Calculated properties

Si₀.₅Ge₀.₅ (100) (2x1, H termination, 1 H/dimer atom), reaction Si-H* + Sn(NMe2)4 → Si-Sn(NMe2)3* + HNMe2 (ligand exchange on a hydrogen-ended surface), 1.22 nm² surface cell | r²SCAN+rVV10 (remark: one random arrangement of the alloy) | Sn-Si bond length of the newly formed bond in the product: 2.62 Å